{"formula": "WAl12", "sg": "Im-3", "case": "(001) surface, 7.6 Å film", "xc": "PET-OMat-S (machine-learned potential)", "E_surf [J/m²]": 1.17}
{"formula": "Ti2HfCN2", "sg": "Imm2", "case": "(010) surface, 4.3 Å film", "xc": "PET-OMAD-S (machine-learned potential)", "E_surf [J/m²]": 1.65}
{"formula": "tetragonal Ir3 V1", "sg": "I4/mmm", "case": "(100) facet, 9.5 Å film", "xc": "r²SCAN", "remark": "doubtful: it includes the strain energy of another functional's geometry", "E_surf [J/m²]": 3.34}
{"formula": "orthorhombic Al1 Cu1 Ni1", "sg": "Imm2", "case": "(100) facet, 6.8 Å film", "xc": "GGA-PBE", "E_surf [J/m²]": 1.84}
{"formula": "hexagonal C2 Ga1 V1", "sg": "P63mc", "case": "(10-10) facet, 11.4 Å film", "xc": "optB88-vdW", "remark": "doubtful: it includes the strain energy of another functional's geometry", "E_surf [J/m²]": 1.87}
{"formula": "tetragonal Ni1 Zr2", "sg": "I4/mcm", "case": "(101) facet, 4.0 Å film", "xc": "GGA-PBEsol", "E_surf [J/m²]": 1.93}
{"formula": "monoclinic As1 In4 P2 Sb1", "sg": "Cm", "case": "(010) facet, 10.9 Å film", "xc": "GGA-PBE", "E_surf [J/m²]": 0.44}
{"formula": "hcp Cu", "sg": "P63/mmc", "case": "(10-10) facet, 13.1 Å film", "expt.": "Cu (Fm-3m): mean surface energy = 1.65 J/m²", "xc": "EAM (force field)", "E_surf [J/m²]": 1.25}
{"formula": "rhombohedral In1 O4 Sc1 Zn1", "sg": "R3m", "case": "(11-20) facet, 6.8 Å film", "xc": "MACE-MPA-0 (machine-learned potential)", "E_surf [J/m²]": 0.98}
{"formula": "monoclinic ordered Ge0.5Si0.5O2", "sg": "Pc", "case": "(010) facet, 7.1 Å film", "xc": "SevenNet-0 (machine-learned potential)", "E_surf [J/m²]": 1.42}
{"formula": "Mo4Re", "sg": "C2/m", "case": "(100) surface, 12.7 Å film", "xc": "GGA-PBE", "remark": "doubtful: it includes the strain energy of another functional's geometry", "E_surf [J/m²]": 2.99}
{"formula": "IrPtGe2", "sg": "Pmn21", "case": "(100) surface, 3.7 Å film", "xc": "SevenNet-0 (machine-learned potential)", "E_surf [J/m²]": 0.93}
{"formula": "orthorhombic ordered Hf0.5Ti0.5Si", "sg": "Pmc21", "case": "(010) facet, 10.2 Å film", "xc": "GGA-PBEsol", "E_surf [J/m²]": 2.62}
{"formula": "monoclinic Al5 Cu3 Rh2", "sg": "Cm", "case": "(010) facet, 6.1 Å film", "xc": "MACE-MPA-0 (machine-learned potential)", "E_surf [J/m²]": 1.42}
{"formula": "GeSi2N4", "sg": "P21/m", "case": "(010) surface, 5.9 Å film", "xc": "r²SCAN", "remark": "doubtful: it includes the strain energy of another functional's geometry", "E_surf [J/m²]": 2.62}
{"formula": "WMo2", "sg": "Cmcm", "case": "(001) surface, 8.9 Å film", "xc": "LDA", "remark": "doubtful: it includes the strain energy of another functional's geometry", "E_surf [J/m²]": 3.54}